Calculated properties

Q: What does PBEsol give for Pb3CdSnTe5 (R-3m) (R3m order with 14% unlike pairs) (remark: doubtful: the gap is so narrow that the bands may be inverted)?
A: The average electron effective mass is 0.43 m_e.